Calculated properties

The (100) surface of InSnBi in I4mm (3.6 Å film) was studied in HSEsol, where its work function equals 4.1 eV.